With DFT (PBE), we obtain for the (110) surface of AgPb intermetallic [Pm-3m] (slab thickness = 10.3 Å) a mean nearest-neighbour distance of 3.098 Å, a distance between the top and bottom atomic planes of the slab of 7.890 Å and a smallest interatomic separation of 3.086 Å.

With GFN1-xTB (tight binding), we obtain for N substituting for C (site 1 of 2) in 4H-SiC [P63mc] (under -1.6% of biaxial strain in the (0001) plane, 1 in 16) a computed maximum gap around the Fermi energy of 1.969 eV and a computed highest occupied to lowest unoccupied eigenvalue gap of 0.000 eV. In experiments on undoped SiC (4H, P63mc), the band gap is 3.26 eV (indirect).